DFT results

* VIrCuGa, (110) film, about 10 Å thick, with Au for the outermost Cu: HISS (remark: doubtful: a missing or small moment may come from starting with too little spin, or none) mean density of states in a window of roughly ±0.2 eV centred on E$_{F}$ 0.404 states/eV per atom
* S3 Ti1 (P2$_{1}$/m), palladium incorporated on the titanium sublattice, 1 out of 8: r²SCAN+rVV10 substitutional energy 4.8 eV
* C1 Si3 Sn1 (Cm): PBEsol ΔH$_{f}$ 0.3 eV per atom
* Pd5 Ti3 (P4/mmm): PBEsol mean density of states in a window of roughly ±0.4 eV centred on E$_{F}$ 0.765 states/eV per atom